DFT results

LDA run on Ag₂PdO₂ (space group C2/m, #12), neutral oxygen monovacancy, pure-element reservoirs, 35-atom supercell (remark: doubtful: it includes the strain energy of another functional's geometry) finished: formation energy E_f = 2.29 eV
r²SCAN run on TiSiO₄ (space group F4̄3m, #216), neutral hydrogen interstitial, pure-element reservoirs, 24-atom supercell finished: formation energy E_f = 2.23 eV
rMS-RPBEl run on Ag₆InSb (space group P4/mmm, #123), neutral indium self-interstitial, pure-element reservoirs, 32-atom supercell (remark: doubtful: it includes the strain energy of another functional's geometry) finished: formation energy E_f = 2.09 eV
HSE06 run on Sc₁₀Ga₃Sb₃ (space group P6̄2m, #189), neutral antimony self-interstitial, pure-element reservoirs, 32-atom supercell (remark: doubtful: it includes the strain energy of another functional's geometry) finished: formation energy E_f = -0.58 eV
HSE06 run on ordered Mg₀.₈Zn₀.₂Rh (space group P4/mmm, #123), neutral zinc monovacancy, pure-element reservoirs, 40-atom supercell (remark: doubtful: it includes the strain energy of another functional's geometry) finished: formation energy E_f = 3.45 eV
r²SCAN run on Li₂MnZrSe₄ (space group P2/m, #10), neutral zirconium-on-lithium antisite (site 1 of 2), pure-element reservoirs, 32-atom supercell (remark: not the ground state) finished: formation energy E_f = 0.36 eV
PBEsol run on Sr₂Ag₃AlSn₄ (space group P4̄m2, #115), neutral silver-on-tin antisite (site 1 of 3), pure-element reservoirs, 30-atom supercell (remark: doubtful) finished: formation energy E_f = 0.50 eV
HSE06 run on La₂Pt₄AuSn₃ (space group P4̄m2, #115), neutral platinum monovacancy (site 1 of 3), pure-element reservoirs, 30-atom supercell (remark: doubtful: it includes the strain energy of another functional's geometry) finished: formation energy E_f = 0.93 eV
HSE06 run on Y₃Pt₁₂Sn (space group P4/mmm, #123), neutral oxygen interstitial, pure-element reservoirs, 32-atom supercell (remark: doubtful: it includes the strain energy of another functional's geometry) finished: formation energy E_f = 1.00 eV
r²SCAN run on Cs₂V₅O₁₃ (space group I4mm, #107), neutral oxygen monovacancy (site 4 of 4), pure-element reservoirs, 40-atom supercell finished: formation energy E_f = 5.40 eV
PET-MAD-S 1.6 (machine-learned potential) run on Au₂In₆Sn (space group P3̄m1, #164), neutral tin monovacancy, pure-element reservoirs, 36-atom supercell finished: formation energy E_f = 0.36 eV
r2SCAN+D4 run on ordered AlAs₀.₂Sb₀.₈ (space group I4̄, #82), neutral hydrogen interstitial, pure-element reservoirs, 40-atom supercell (remark: doubtful: it includes the strain energy of another functional's geometry) finished: formation energy E_f = 1.72 eV
LDA run on ordered Si₀.₅Ge₀.₅ (space group P6₃mc, #186), neutral germanium monovacancy (site 1 of 3), supercell of 36 atoms, under germanium-rich conditions (remark: doubtful: it includes the strain energy of another functional's geometry) finished: formation energy E_f = 3.27 eV
SOGGA run on Fe3PtPd2 (space group Pmmm), neutral Pt-on-Fe antisite (next to 4 Fe and 8 Pd), 36-atom cell, from the pure elements (remark: doubtful: it includes the strain energy of another functional's geometry) finished: formation energy E_f = -0.42 eV
MACE-MPA-0 (machine-learned potential) run on Ta3Nb2TiC6 (space group P1), neutral C vacancy (site 3 of 6), 24-atom cell, from the pure elements finished: formation energy E_f = 0.52 eV
r²SCAN run on Ga₂Al₃N₂P₃ (space group P1, #1), neutral phosphorus monovacancy (site 1 of 3), pure-element reservoirs, 30-atom supercell finished: formation energy E_f = 3.29 eV
r²SCAN run on YCo2Zn (space group R3m), neutral Zn vacancy, 32-atom cell, from the pure elements finished: formation energy E_f = 1.48 eV
optB86b-vdW run on ZrSnS3Se (space group Imm2), neutral Sn vacancy, 24-atom cell, from the pure elements (remark: doubtful: it includes the strain energy of another functional's geometry) finished: formation energy E_f = 2.89 eV
HSE06 run on NbTi5C6 (space group P2/m), neutral C vacancy (site 1 of 4), 24-atom cell, from the pure elements (remark: doubtful: it includes the strain energy of another functional's geometry) finished: formation energy E_f = 1.17 eV
PBEsol run on Ta₄WC₂N₃ (space group P3m1, #156), neutral tungsten monovacancy, pure-element reservoirs, 40-atom supercell finished: formation energy E_f = 5.32 eV
mBEEF run on Ti4Al5 (space group I4/mmm), neutral He interstitial, 27-atom cell, Al-rich (remark: doubtful: it includes the strain energy of another functional's geometry) finished: formation energy E_f = 2.63 eV
HSE06 run on SrPd2ZnGa (space group I-4m2), neutral Zn vacancy, 25-atom cell, from the pure elements (remark: doubtful: it includes the strain energy of another functional's geometry) finished: formation energy E_f = 0.88 eV
HSE06 run on HfTa₂Nb₅N₈ (space group P1, #1), neutral niobium-on-tantalum antisite (site 1 of 2), pure-element reservoirs, 32-atom supercell (remark: doubtful: it includes the strain energy of another functional's geometry) finished: formation energy E_f = -0.24 eV
PBEsol run on Pd₂AgSn (space group P4/mmm, #123), neutral helium interstitial, pure-element reservoirs, 32-atom supercell finished: formation energy E_f = 2.90 eV